DFT results

[r2SCAN+D3(BJ)] Cs3Au2Br [P4/mmm], (101) surface, 8.0 Å film: electron affinity (EA) = 1.45 eV